Calculations on zinc blende AlN with Sc on 12.5% of the cation sites (stress-free, one quasi-random Al42Sc6N48 cell) with HSE06 on r2SCAN+rVV10 geometries (remark: this method missed its lab check) yield a theoretical bandgap energy (counting any defect levels) of 4.44 eV.
With B3LYP-D4/C-PCM, we obtain for the intermediate in the aqueous cleavage of the Si-Si bond of Si(BH3⁻)(SiH3)(OH)-SiH3 (a cluster model of silicon with boron) by HF (3 further explicit waters, etchant at 1 mol/L, direct path with no adduct; at this point: with the bond broken and a new group on the center) a Si–Si(leaving group) distance of 4.288 Å, a silicon–fluorine distance in the new bond of 1.671 Å and a ∠(new ligand–central atom–leaving group) of 102 degrees.
Calculations on HCHO adsorbed on Si(100)-(2×1), with one OH and one H on each dimer, and every OH on the same side of the row (coverage 0.85 per nm², reacted: its O on 1 Si, its C on 1 Si, inserted into a surface bond, and in the surface 1 Si-Si bond opened) with RPBE-D3//r2SCAN+rVV10 (remark: not checked against measurements; other products may be lower) yield an energy of reactive adsorption from the gas phase, negative for exothermic adsorption of -1.58 eV.
Calculations on Cl on O's site in amorphous InGaZnO4 (at an O site originally bonded to Ga at 1.83 Å, Zn at 1.93 Å, Zn at 1.96 Å, Fermi level at the conduction band minimum, against ½Cl2 and ½O2) with HSE06 (relaxed in HSE06) (remark: a learned potential made the glass; not checked against measurements; one site in one model; includes a lasting rearrangement of the glass) yield an energy of formation for charge state -1 of 3.21 eV.
Calculations on a free pair of neutral zinc and bismuth atoms (energies in the center-of-mass system, collision at zero impact parameter, lowest state found) with scalar-relativistic LDA (remark: not checked against measurements; lacks spin-orbit coupling, which matters here) yield an internuclear separation at closest approach for E = 1 eV of 2.033 Å, an internuclear separation at closest approach for E = 3 eV of 1.884 Å, an internuclear separation at closest approach for E = 10 eV of 1.659 Å, an internuclear separation at closest approach for E = 30 eV of 1.421 Å and an internuclear separation at closest approach for E = 100 eV of 1.155 Å.
With r2SCAN+rVV10, we obtain for Zr(NEtMe)4 adsorbed on a free monolayer of WSe2 (molecular adsorbate, areal density 0.66 nm⁻²) a substrate deformation energy E_def,sub of 0.00 eV, a deformation energy of the adsorbate of 0.11 eV, an interaction energy (E_int) of the distorted fragments, adsorbate and surface of -0.96 eV and a dispersion component of the adsorption energy from the nonlocal correlation functional of -0.75 eV.
Calculations on MoO(CH₂CHCH₂)* → MoO* + CH₂CHCH₂* on Mo(110) with r2SCAN+rVV10//rev-vdW-DF2 (remark: the same calculation in rev-vdW-DF2 missed its lab check; no saddle, as the path falls straight to the products) yield an E_max(proposed path) − E(adsorbed reactant) of 1.26 eV.
With r2SCAN with HSE06 band edges, we obtain for a substitutional chromium impurity at the titanium site in rutile titanium dioxide (Δμi = 0 for all elements, relative to the elemental phases) (remark: not checked against measurements) a formation energy ΔEf with the Fermi level at the center of the bandgap of 3.47 eV and an energetically most favorable charge state, Fermi level halfway between VBM and CBM of -1 e.
With LAK on r2SCAN geometries, we obtain for an O atom (bonded to 4 In; 3.26 Å from the defect) at interstitial H (charge +1; as a hydroxyl; nearest metals In at 2.6 Å, In at 2.6 Å, Ga at 2.8 Å, In at 2.8 Å and In at 3.2 Å) in In-Ga-O in the amorphous phase (In:Ga at. ratio 3:1) (remark: such values missed their lab check; a learned potential made the glass; includes a lasting rearrangement of the glass) an oxygen-17 quadrupolar coupling C_Q of 2.02 MHz.
With r2SCAN-D4//PBE0-D3(BJ), we obtain for the gas-phase reaction WF5(SH) → WF5 + SH (remark: not checked against measurements) a bond dissociation enthalpy, ΔH_298 of 264.5 kJ mol⁻¹.
With scalar-relativistic r2SCAN, we obtain for a free pair of neutral beryllium and zirconium atoms (lowest-energy spin-unrestricted solution found) an expectation value of S² at a separation of 0.35 Å of 2.00, an expectation value of S² at a separation of 0.4 Å of 2.00, an expectation value of S² at a separation of 0.45 Å of 0.00, an expectation value of S² at a separation of 0.5 Å of 0.00, an expectation value of S² at a separation of 0.6 Å of 0.00 and an expectation value of S² at a separation of 0.7 Å of 0.00.
With r2SCAN meta-GGA, we obtain for interstitial H in Ru (space group P63/mmc) (96-site supercell) a Bader charge on H of -0.20 e, a minimum H-Ru distance of 1.93 Å, a CN(H) of 6, a trace of the relaxation volume tensor of 2.2 Å3, a lowest eigenvalue of the elastic dipole tensor of 4.6 eV and an intermediate principal component of the force-dipole tensor of 4.6 eV.
With r2SCAN meta-GGA, we obtain for an O atom (bonded to 1 In, 1 Ga and 2 Zn; 3.99 Å from the defect) at an O vacancy holding one H (charge +1; as H on metal; the missing O was bonded to 1 Ga and 2 Zn; nearest metals Zn at 1.7 Å, Zn at 1.8 Å, Ga at 2.6 Å, Zn at 3.1 Å and Ga at 3.2 Å) in In-Ga-Zn oxide (amorphous, 1:1:2 metal atomic ratio) (remark: not checked against measurements; a learned potential made the glass; without the cell's charged background, about 0.2 eV higher per unit of positive charge; with the core hole its sign may differ) an initial-state O 1s core-level shift (CLS) from the mean O binding energy in the defect-free film of 0.23 eV and an O 1s BE shift (initial state only, same atom, defective minus pristine) of 0.01 eV.
With r2SCAN+rVV10//rev-vdW-DF2, we obtain for an adlayer of CoCp on Co(0001) (0.85 nm² surface supercell) (remark: not checked against measurements) an average formation energy per adsorbate at a coverage of 1.2 nm⁻², relative to bulk Co and gas-phase CH₄ and H₂ of 5.82 eV.
With r2SCAN meta-GGA, we obtain for nitrogen substituting for oxygen in amorphous gallium zinc oxide with Ga:Zn = 5:1 (charge -1, as a nitride ion, with N bonded to Ga at 1.80 Å, Ga at 1.81 Å, Ga at 1.87 Å) (remark: a learned potential made the glass) a highest harmonic vibrational frequency of the defect atoms (host fixed) of 944 cm⁻¹ and a Bader charge on that N atom of -1.64 e.
Calculations on Zn-substituted rutile TiO₂ with interstitial hydrogen (8-f.u. supercell, 1 Zn_Ti, 2 H_i) (lowest-energy configuration found, relaxed to zero stress, space group Cm, parent rutile axes with a ≤ b) with DFT-LDA (remark: not checked against measurements; undoped rutile TiO2 comes out much too soft; includes local shifts around the defects) yield an average polar shift of Ti in the a direction of 0.070 Å, an average polar shift of Ti in the b direction of 0.038 Å, an avg. Ti polar shift ∥ c of 0.000 Å and a polarization P from ionic displacements and formal charges of 10.2 μC cm⁻².
Calculations on the gas-phase dissociation Se(CF3)Cl → SeCl + CF3 with CCSD(T)//ωB97X-D3(BJ) (remark: not checked against measurements) yield a BDE(0 K) of 2.53 eV.
Calculations on the gas-phase DEA reaction CF₃Br + e⁻ → CF₂Br⁻ + F with B2GP-PLYP-D3(BJ)//ωB97X-D3(BJ) (remark: not checked against measurements) yield a thermodynamic energy threshold E_thr at 0 K of 2.89 eV.
With RPBE//rev-vdW-DF2, we obtain for the surface reaction NH_ad → H_ad + N_ad on Rh(111) in the presence of 13.9 preadsorbed F per nm² (1.01 nm² surface supercell) an activation energy from the adsorbed reactant of 2.09 eV and an ETS(covered) − ETS(clean), both relative to the gas phase of 2.85 eV.
Calculations on a 5-atom Pt cluster on bare WC(0001), ending in W (lowest form found, unreacted with the surface) with RPBE (remark: the same calculation in r2SCAN+rVV10 missed its lab check; a larger cell may hold a lower, longer shape) yield an energy gain per atom on clustering of isolated adatoms (positive if clustering is favourable) of 0.02 eV, an energy required to detach a single atom from the cluster onto the bare surface as an isolated adatom of 0.03 eV, a formation energy per atom relative to the bulk metal of -0.88 eV, a binding energy per atom relative to free atoms (positive = bound) of 5.71 eV and an energy to split into supported clusters of 3 and 2 atoms of 0.14 eV.
Calculations on niobium gallium carbide MAX phase (space group P6₃/mmc) (at the r2SCAN equilibrium geometry) with r2SCAN + SOC + Boltzmann transport with a constant mean free path (remark: the same calculation in r2SCAN missed its lab check; so anisotropic that a polycrystal's value can lie far from the mean) yield an apparent carrier density 1/(e·abs(⟨RH⟩)) at 295 K of 28.2 ×10²² cm⁻³ and a Hall mobility per nm of mean free path at 295 K of 0.165 cm² V⁻¹ s⁻¹.
Calculations on substitutional Cl at the O site in a-InGaZnO with In:Ga:Zn = 3:2:1 (mean over sites, EF = E_CBM, vs. ½Cl₂ and ½O₂) with HISS (remark: a learned potential made the glass; not checked against measurements; some of its traps are shallow in r2SCAN, and may ionise in a larger cell) yield an energy of formation for charge state -1 of 3.49 eV.
Calculations on the gas-phase reaction Pt(CH3)2(CO)2 → Pt(CH3)(CO)2 + CH3 with r2SCAN+rVV10//PBE0-D3(BJ) (remark: not checked against measurements) yield a molar reaction enthalpy at 298 K of 246.1 kJ mol⁻¹.
With rev-vdW-DF2, we obtain for the fragmentation of adsorbed Ta(CH₃)Cl₄ into TaCl₄ and CH₃ adspecies on Al-terminated Al₃Ta(110) a tantalum-carbon distance in the activated complex (bond being broken) of 3.00 Å, a magnitude of the TS imaginary frequency with the slab atoms held fixed of 111 cm⁻¹, a total net Bader charge of the adsorbed species in the TS geometry of -2.23 e and a ZPE(TS) − ZPE(reactant state) of 0.00 eV.
With DFT-LDA, we obtain for polar orthorhombic (Pca21) ZrO₂ with Ce on 6.25% of the cation sites ((111) film with εxx = εyy = -2% in the film plane, one quasirandom Zr₃₀Ce₂O₆₄ supercell, monodomain, index 1 for the long axis, index 3 for the polarization direction relative to fluorite) (remark: not checked against measurements) an elastic constant C11 of 425 GPa, an elastic constant C22 of 401 GPa, an elastic constant C33 of 367 GPa, an elastic constant C23 of 143 GPa, an elastic constant C13 of 152 GPa and an elastic constant C12 of 190 GPa.
With r2SCAN meta-GGA, we obtain for Zr at the coincidence interface of Cu(111) with N-terminated WC-type TaN(0001) (substituting on the most compressed Cu site, one solute atom per 0.66 nm², matched at 4:3 surface cells, rotated by 30°, TaN strained by -0.6% and -0.6%) (remark: not checked against measurements; an idealized interface, with no sites tried inside the TaN; the two sides sheared, so it depends on the coverage) a segregation energy ΔE_seg from a bulk Cu substitutional site (negative if bound) of -0.12 eV.
With r2SCAN meta-GGA, we obtain for a substitutional nitrogen impurity at the oxygen site in m-hafnium oxide (charge +2, at a 3-fold site of O, C1 symmetry, atom: the defect's N, with 1 O and 2 Hf as neighbours) a maximum eigenvalue of the atom's 3×3 on-site Hessian block (all other atoms frozen) of 30.0 eV/Å², a middle eigenvalue of the on-site force-constant matrix with all other atoms held fixed of 17.5 eV/Å² and a minimum principal value of the onsite force-constant tensor Φii (all other atoms clamped) of 6.21 eV/Å².
With r2SCAN+rVV10//rev-vdW-DF2, we obtain for Co/Si-terminated CoSi₂(110) with adsorbed SiH₂Cl₂ (remark: the same calculation in rev-vdW-DF2 missed its lab check on binding energies; some starts fell apart, so it may be short-lived) a ΔG_ads (harmonic approximation, 200 °C, 10 Pa) of 0.71 eV, a ΔG_ads (harmonic approximation, 300 °C, 10 Pa) of 0.94 eV and a ΔG_ads (harmonic approximation, 400 °C, 10 Pa) of 1.17 eV.
Calculations on P randomly substituted for Si in tungsten disilicide (WSi₂) (space group I4/mmm) (defect-to-lattice-site ratio 12.2:100, corresponding to 18% of the silicon positions) with DFT (PBEsol) yield a calculated density of 10.0 g/cm^3 and a volumetric strain with respect to the ideal crystal with an equal number of sites (error bar of at least 0.5 percentage points) of -0.2 %.
Calculations on a substitutional aluminum impurity at the zirconium site complexed with an oxygen-site vacancy in HZO (HfZrO₄) (space group Pc) (polar orthorhombic phase, Hf and Zr in alternate (001) planes, charge +2, spin 1/2, on the O site with 2 Hf and 2 Zr at a mean 2.19 Å, about C1 symmetry, nucleus: Hf with 6 O at 2.00 to 2.21 Å, 3.26 Å from the atom with the most spin) with DD-PBE0 on HSE06 geometries yield a spin density integrated over the atom's Voronoi cell of -0.004 electrons.
With DLPNO-CCSD(T)/CBS//B3LYP-D4 plus ωB97M-V/SMD solvation, we obtain for HF-promoted aqueous hydrolysis of the Si–H bond in a Si(SiH₃)₃-H cluster representing silicon (3 additional explicit water molecules, 1 M etchant, associative mechanism) (remark: this method missed its lab check; in ωB97M-V/SMD it lies below a neighboring minimum, so is no barrier from that side) a G(TS2) − G(separated reactants) for the Si–H bond-breaking and H-transfer step at 25 °C of 140.8 kJ mol⁻¹.
Calculations on the gas-phase reaction AlH2(NEt2) → AlH3 + EtN=CHMe with transition-state theory on ωB97M(2)//PBE0-D3(BJ) (remark: not checked against measurements; the saddle lies below the separated products) yield a log10 of the high-pressure-limit unimolecular rate constant k∞ in s⁻¹ at 200 °C of -2.8, a log10 of the high-pressure-limit unimolecular rate constant k∞ in s⁻¹ at 300 °C of 0.1 and a log10 of the high-pressure-limit unimolecular rate constant k∞ in s⁻¹ at 400 °C of 2.1.